Simulation summary

Within r2SCAN ΔSCF on r2SCAN+rVV10 geometries, a C atom (in C9H24N3Zr; bonded to 3 H and N; 3.9 Å above the adsorbate-free surface's top heavy atom; one of 2 alike) of the adsorbed product of the step O-H* + Zr(NEtMe)4 → O-Zr(NEtMe)3* + HNEtMe on (101) surface of α-cristobalite SiO₂ with a single-silanol density of 4.9 nm⁻² (adsorption density 0.61 nm⁻²) (remark: its lab check passed, but had no case like this; the product may have lower forms) is found to have a core-level C 1s binding energy (from the vacuum level of the adsorbate-free surface, calibrated to one measured line) of 290.66 eV. Within PBEsol ΔSCF on r2SCAN+rVV10 geometries, a C atom (bonded to 3 H and N; one of 8 alike) of intact adsorbed Zr(NMe2)4 on Ru(0001), with a quarter layer of O in hcp hollows (2×2) (coverage 0.99 per nm²) (remark: its lab check passed, but had no case like this) is found to have a core-level C 1s binding energy (from the Fermi level, calibrated to one measured line) of 284.60 eV. A C atom (in C3H8N; bonded to 2 H, N and C) of the adsorbed product of the step Hf(NEtMe)4 → Hf(NEtMe)3* + NEtMe* on bare α-Al2O3(0001) (coverage 0.73 per nm²) was studied in r2SCAN ΔSCF on r2SCAN+rVV10 geometries (remark: its lab check passed, but had no case like this; the product may have lower forms), where its core-level C 1s binding energy (from the vacuum level of the adsorbate-free surface, calibrated to one measured line) equals 289.51 eV. Within RPBE ΔSCF on r2SCAN+rVV10 geometries, a C atom (in C6H15NSi; bonded to 3 H and C; one of 4 alike) of reacted SiH3(NiPr2) (split into C6H15NSi (on Al and Ru) and 2 × H (on Ru)) on clean (110) surface of RuAl (adsorption density 1.00 nm⁻²) (remark: its lab check passed, but had no case like this; other products may be lower; the hole is probably overscreened in this small cell; a charge-transfer final state, so the main line may lie higher) is found to have a core-level C 1s binding energy (from the Fermi level, calibrated to one measured line) of 285.19 eV. A C atom (bonded to 3 H and N; one of 2 alike) of intact adsorbed SiMe3(NMe2) on monoclinic HfO₂ (1̄11) surface after fluorination (18.3 × 10¹⁴ F atoms/cm²) (adsorption density 0.76 nm⁻²) was studied in PBEsol ΔSCF on r2SCAN+rVV10 geometries (remark: its lab check passed, but had no case like this; the surface is metastable, as it has a lower form; a bond of the surface opens), where its core-level C 1s binding energy (from the vacuum level of the adsorbate-free surface, calibrated to one measured line) equals 292.57 eV. A C atom (bonded to 3 F and C) of intact adsorbed CF3COOH on uncovered (111) face of iridium (adsorption density 0.98 nm⁻²) was studied in RPBE ΔSCF on r2SCAN+rVV10 geometries (remark: its lab check passed, but had no case like this), where its core-level C 1s binding energy (from the Fermi level, calibrated to one measured line) equals 290.76 eV. A C atom (in C3CoNO4; bonded to O and Co; one of 3 alike) of reacted Co(CO)3(NO) (inserted into a surface Si-Si bond) on H-terminated Si(100)-(2×1) (one H per dimer atom) (adsorption density 0.85 nm⁻²) was studied in HSE06 ΔSCF on r2SCAN+rVV10 geometries (remark: its lab check passed, but had no case like this; other products may be lower; less sure, as electrons probably drifted into a level that the hole pulls down), where its core-level C 1s binding energy (from the vacuum level of the adsorbate-free surface, calibrated to one measured line) equals 292.22 eV. A C atom (in CH3; bonded to 3 H, and to 3 Mo of the surface; one of 2 alike) of reacted InMe3 (split into CH3In (on Mo) and 2 × CH3 (on Mo)) on uncovered (110) face of molybdenum (adsorption density 0.89 nm⁻²) was studied in r2SCAN ΔSCF on r2SCAN+rVV10 geometries (remark: its lab check passed, but had no case like this; other products may be lower), where its core-level C 1s binding energy (from the Fermi level, calibrated to one measured line) equals 284.20 eV.